Computed values

[DFT-r2SCAN] monoclinic MgAgSe₂O₆ (C2/m), +2.4% strain along [100], no Poisson relaxation (remark: without LO-TO splitting): highest optical phonon frequency at Γ = 919 cm^-1